{"formula": "an O vacancy with added H near the interface of amorphous La2O3 on amorphous SiO2", "case": "2.4 Å into the amorphous La2O3 from interface 1", "xc": "r2SCAN", "remark": "one site in one model; the passivant doesn't stay bonded at the defect; an unsure charge correction; its depth differs with its charge; the same calculation in HSE06 missed its lab check", "transition level above valence band of amorphous La2O3 (+3/+1) [eV]": 2.08}